With PBEsol+SOC, we obtain for the La-Ag-Al compound LaAg3Al2 (P6/mmm, hexagonal) a density of states within about 0.2 eV of the Fermi level of 0.552 states/eV per atom.
Calculations on Sr2RhMnN (strontium rhodium manganese nitride) (P4/mmm, tetragonal) with MS0 yield a density of states within about 0.2 eV of the Fermi level of 0.560 states/eV per atom, a spin polarisation near the Fermi level of -21.21 % and a largest spin moment on one atom of 4.355 μB.
With DFT (LDA), we obtain for RhGe2 (rhodium germanide) (Fm-3m, cubic) a lowest optical phonon at the zone centre (negative if imaginary) of 177.9 cm⁻¹.
Calculations on the Ta-Nb-Mo compound TaNb2Mo3 (I4/mmm, tetragonal) (I4/mmm order with 67% unlike pairs) with N12 yield a density of states within about 0.4 eV of the Fermi level of 0.754 states/eV per atom.
With EAM (force field), we obtain for Pt5Cu7 (Cm) (remark: without LO-TO splitting) a highest zone-center phonon frequency of 252 cm⁻¹.
Calculations on CoPt2Ni9 (P-3m1) (+1% biaxial strain in the (0001) plane) with DFT-r2SCAN yield a volume of 11.7 Å³ per atom.
Calculations on Rb2CaPbBr6 (Fm-3m) with rSCAN yield a computed band gap of 4.16 eV.
Calculations on SnZrS3Te (P3m1, trigonal) with r2SCAN-L (remark: doubtful: it includes the strain energy of another functional's geometry) yield a formation energy of -0.97 eV per atom.
Calculations on H6SeSBr2 (R3m, rhombohedral) (-0.5% biaxial strain in the (0001) plane) with HSE06+D3 yield a volume of 16.5 Å³ per atom.
Calculations on Co4PtPd2Ni3 (P4mm) (at 15 GPa) with PET-OMat-S (machine-learned potential) yield a volume of 11.4 Å³ per atom.
Calculations on ordered Sn0.4Ge0.6Se0.4Te0.6 (Imm2, orthorhombic) with PET-OMat-S (machine-learned potential) (remark: without LO-TO splitting) yield a highest zone-center phonon frequency of 173 cm⁻¹.
With DFT-PBEsol, we obtain for GaB2As3 (P63mc) (+1% biaxial strain in the (0001) plane) a density of states within about 0.4 eV of the Fermi level of 0.100 states/eV per atom, an energy relative to the unstrained cell of 2.367 meV/atom and a mean in-plane stress, positive in tension of 2.350 GPa.
Calculations on CoPt6In (P4/mmm) with PBEsol+DMFT (remark: not the ground state) yield a largest lasting moment of a d shell in the paramagnet of 1.655 μB, a largest instantaneous moment of a d shell of 1.914 μB and a mass enhancement of the quasiparticles of 2.432.
Calculations on CaCuAs (P63/mmc) with DFT-r2SCAN yield a formation energy of -0.95 eV per atom.
Calculations on the Cu-In-Sn compound CuInSn (F-43m, cubic) with PET-MAD-S 1.6 (machine-learned potential) yield a volume of 21.4 Å³ per atom.
Calculations on the Cu-Zn-Ga compound CuZnGa2 (Cmcm, orthorhombic) (-1% biaxial strain in the (010) plane) with DFT-r2SCAN yield a longest distance from Cu to its first shell of neighbours of 2.660 Å and a strain normal to the (010) plane of 0.621 %.